Calculated properties

GGA-PBEsol gives TaW3Ag (Cm) (at 5 GPa) a calculated VBM–CBM gap of 0.0 eV.

GFN1-xTB (tight binding) predicts that ordered W₀.₇₅Mo₀.₂₅S₀.₅Se₁.₅ (No. 156) ((0001) plane strained biaxially by +1.6%, remaining dimensions unchanged) (remark: doubtful: the gap is so narrow that the bands may be crossed or inverted) has a calculated VBM–CBM gap of 0.1 eV.